First-principles data

- (11-20) Ga2AlAsSb2 surface (space group P3m1, #156), 4.2 Å film: DFT-r2SCAN surface energy 0.5 J/m²
- (10-10) Hf2CO surface (space group R-3m, #166), 3.7 Å film: DFT-PBEsol surface energy 2.6 J/m²
- (110) CuAu-type LiBi surface, 11.8 Å film: PET-MAD-S 1.6 (machine-learned potential) surface energy 0.4 J/m²
- (110) CoNiAl2 surface (space group P4/mmm, #123), 9.9 Å film: DFT (LDA) surface energy 2.1 J/m²